DFT-PBEsol predicts that Cd2Pb4SeS3Te2 in Cm has a polycrystalline shear modulus in the Voigt-Reuss-Hill approximation of 21.45 GPa, a polycrystalline Young's modulus (Hill) of 57.25 GPa, a highest phonon frequency at q = 0 for the cell used in the calculation of 209.9 cm-1, a ΔH_mix relative to Pb2CdSe2Te (P3m1) and Pb2CdS2Te (P3m1) of 4.183 meV atom⁻¹, a Poisson's ratio ν_H in the Hill approximation of 0.335 and a longitudinal sound speed in the polycrystalline material of 3.333 km/s.